* NbC (niobium monocarbide) (space group F4̄3m, #216): DFT (LDA) density of states within about 0.4 eV of the Fermi level 0.506 states/eV per atom
* LaSbTe (space group P4/nmm, #129), neutral V(Te), 24-atom cell: optB88-vdW (remark: doubtful) density of states within about 0.4 eV of the Fermi level 0.289 states/eV per atom
* ordered Hf₀.₆Zr₀.₄STe (space group P3m1, #156): DFT-PBE (remark: doubtful) density of states within about 0.4 eV of the Fermi level 0.213 states/eV per atom
* ordered WGe₀.₂₅Si₁.₇₅ (space group Amm2, #38), neutral V(Si) (site 4 of 5), 36-atom cell: DFT-r2SCAN density of states within about 0.4 eV of the Fermi level 0.287 states/eV per atom
* ReNbSi (space group P6̄2m, #189): DFT-PBEsol density of states within about 0.4 eV of the Fermi level 0.571 states/eV per atom
* NbTi₄N₅ (space group C2/m, #12), C(N) (next to 2 Nb and 4 Ti), 1 in 15: DFT-PBEsol density of states within about 0.4 eV of the Fermi level 0.409 states/eV per atom
* MoNbSe₂Te₂ (space group P6̄m2, #187): PBE+rVV10L density of states within about 0.4 eV of the Fermi level 0.509 states/eV per atom
* CoZnO2 (space group R-3m), Cr substituting for Co, 1 in 7: DFT-PBEsol (remark: not the ground state) density of states within about 0.4 eV of the Fermi level 0.481 states/eV per atom, spin polarisation near the Fermi level -95.05 %, net spin moment of the cell 20.01 μB, largest spin moment on one atom 2.761 μB
* PtSeTe (space group P3m1), neutral Se-on-Pt antisite, 27-atom cell: DFT-PBEsol density of states within about 0.4 eV of the Fermi level 0.340 states/eV per atom
* CaGeSi (space group Cm): DFT-PBE (remark: doubtful) density of states within about 0.4 eV of the Fermi level 0.190 states/eV per atom
* Sn4S3Se2Te3 (space group Pm), Cl substituting for Se (site 1 of 2), 1 in 4: DFT-r2SCAN density of states within about 0.4 eV of the Fermi level 0.222 states/eV per atom
* Al₄CuRu (space group I422, #97), neutral Hᵢ, 24-atom cell: DFT (LDA) (remark: doubtful: the cells may differ in a second way, such as a distortion that only some of them made, so their differences needn't come from the stated change) density of states within about 0.4 eV of the Fermi level 0.369 states/eV per atom